- AgNCO [R-3], cobalt at the silver position, 1/6 substitution: HSE lattice constant c 5.648 Å, mean distance from the doped site to its 2 nearest neighbours 1.988 Å, change in volume per atom -4.888 %
- cesium potassium indium fluoride (Cs2KInF4) [Cm]: TASK hole mass (harmonic mean over directions) 2.526 m_e
- Zr2Pd9Al [P4/mmm], neutral Al-on-Pd antisite (site 3 of 4), 24-atom cell: HSE density of states within about 0.4 eV of the Fermi level 0.324 states/eV per atom
- titanium niobium carbide (Ti2NbC), slab cut parallel to the (100) plane, approximately 10 Å thick, indexed in the ordered unit cell, with Hf on the outermost Ti sites: r²SCAN work function 3.83 eV
- intermetallic WIrCo2, slab cut parallel to the (010) plane, ~9 Å thick ({10-10} of the parent hexagonal lattice), outermost Ir replaced by Ni: GGA-PBEsol magnetic moment 0.24 μB per atom
- intermetallic LaScCu4 [Cmmm], iron at the copper position, 1/16 substitution: r²SCAN+rVV10 density of states within about 0.4 eV of the Fermi level 0.703 states/eV per atom, spin polarisation near the Fermi level -10.22 %, net spin moment of the cell 1.864 μB, largest spin moment on one atom 2.822 μB
- Ba3SrTa2O9 [P-3m1], Re substituting for Ta, 1 in 4: LC-ωPBE (remark: doubtful: the moment doesn't fit the electron count, so bands are partly filled on this k-mesh) calculated widest gap near the Fermi level 2.875 eV, calculated gap between filled and empty levels 0.000 eV, net spin moment of the cell 1 μB, largest spin moment on one atom 0.907 μB
- intermetallic NbV2Ga2, slab cut parallel to the (001) plane, approximately 10 Å in thickness, {110}-oriented with respect to the parent tetragonal axes: HSE density of states within about 0.2 eV of the Fermi level 0.365 states/eV per atom, spin polarisation near the Fermi level 7.94 %, largest spin moment on one atom 2.209 μB
- TaMo2Si2C5 [P3m1]: r²SCAN lattice constant a 3.160 Å, lattice constant c 13.99 Å
- ZrIn2Al [I4/mmm], (100) surface, 10.3 Å film: r²SCAN+D3(BJ) (remark: doubtful) density of states within about 0.2 eV of the Fermi level 0.542 states/eV per atom
- intermetallic Ta5Al3 [Cmmm]: HSE density of states within about 0.4 eV of the Fermi level 0.433 states/eV per atom
- intermetallic Au12CuIn3 [P4/mmm], gallium at the indium position (site 1 of 2), 1/6 substitution: HSE density of states within about 0.4 eV of the Fermi level 0.267 states/eV per atom
- yttrium nickel telluride (Y7Ni2Te2) [Imm2]: HSE formation energy -0.78 eV per atom
- WC-type RuB, silver at the ruthenium position, 1/18 substitution: AM05 density of states within about 0.4 eV of the Fermi level 0.356 states/eV per atom
- La2AgGa10 [C2/m], neutral Ga vacancy (site 3 of 4), 26-atom cell: r²SCAN density of states within about 0.4 eV of the Fermi level 0.315 states/eV per atom
- ZrPtIn5 [P4/mmm], Pb substituting for In (11-fold site), 1 in 20: vdW-DF-cx density of states within about 0.4 eV of the Fermi level 0.485 states/eV per atom